DFT results

NaEuS2 (sodium europium sulfide) (R-3m, No. 166)
functional: r2SCAN
shear modulus: 26 GPa
Young's modulus: 65 GPa